First-principles data

Calculations on CeCuOS in P4/nmm with r²SCAN shifted to the HSE06 gap yield a theoretical onset energy in excess of the band gap E_g of 0.01 eV, a lowest photon energy with direct absorption coefficient α_dir ≥ 10 μm⁻¹ of 3.17 eV, a direct-transition absorption coefficient α(589 nm) of 0.00 per μm and a theoretical maximum power conversion efficiency of a 0.5 μm thick solar cell from direct absorption of 11.6 %.
Calculations on GaY5Te4 in I4/m with r²SCAN+rVV10 yield a ρλ product along the least favorable axis of 28.1 ×10⁻¹⁶ Ω m².